DFT results

- Si (space group Ia-3), +1.2% [111] uniaxial strain: PET-MAD-S 1.6 (machine-learned potential) strain-induced change in total energy 1.384 meV atom⁻¹, σ_uniaxial (tensile > 0) 1.936 GPa
- Zn2STe (space group R3m), (10-10)-plane biaxial strain: +3%: DFT (r2SCAN) strain-induced change in total energy 14.56 meV atom⁻¹, mean in-plane normal stress in the tension-positive convention 3.169 GPa
- LiI (space group P-3m1), +1% [1-100] uniaxial strain: rev-vdW-DF2 strain-induced change in total energy 0.126 meV atom⁻¹, σ_uniaxial (tensile > 0) 0.127 GPa
- antimonselite (Sb2Se3), +2% [001] uniaxial strain: r2SCAN+D3(BJ) strain-induced change in total energy 1.035 meV atom⁻¹, σ_uniaxial (tensile > 0) 0.578 GPa
- MgLaCu2 (space group Fm-3m), (111)-plane biaxial strain: +3.6%: r2SCAN+SOC (remark: doubtful) strain-induced change in total energy 8.326 meV atom⁻¹
- akimotoite (MgSiO3) (space group R-3), +2.25% shear deformation between [11-20] and [0001]: DFT (r2SCAN) strain-induced change in total energy 1.515 meV atom⁻¹, shear stress σ_s 2.466 GPa
- 2H-WS2, (0001)-plane biaxial strain: -2%: rev-vdW-DF2 strain-induced change in total energy 14.07 meV atom⁻¹, mean in-plane normal stress in the tension-positive convention -6.319 GPa
- MoSnO4 (space group P213), (001)-plane biaxial strain: +1.5%: DFT (r2SCAN) strain-induced change in total energy 0.964 meV atom⁻¹, mean in-plane normal stress in the tension-positive convention 0.596 GPa
- In5NP2As2 (space group R3m), (0001)-plane biaxial strain: -1.6%: r2SCAN+SOC strain-induced change in total energy 5.547 meV atom⁻¹, mean in-plane normal stress in the tension-positive convention -2.296 GPa
- zinc-blende InN, +2.4% strain along [111], no Poisson relaxation: r2SCAN+D4 strain-induced change in total energy 6.795 meV atom⁻¹, σ_uniaxial (tensile > 0) 5.946 GPa
- GeSn9 (space group R3m), +3% biaxial strain in the (0001) plane: SevenNet-l3i5 (machine-learned potential) strain-induced change in total energy 6.636 meV atom⁻¹, mean in-plane normal stress in the tension-positive convention 1.010 GPa
- Ti5Ga (space group Cmmm), +1% uniaxial strain along [001]: SevenNet-0 (machine-learned potential) (remark: doubtful: it relaxed to a cell whose proportions differ from the given one's by over 8%) strain-induced change in total energy 0.152 meV atom⁻¹, σ_uniaxial (tensile > 0) 0.283 GPa